{"compound": "Cu2ZnI4(101)", "space_group": "I-42m", "system": "10.6 Å thick layer", "method": "HSE06 hybrid DFT", "mean distance to the nearest neighbour [Å]": 2.574, "distance between the film's outermost nuclei [Å]": 9.682, "shortest distance between two atoms [Å]": 2.534}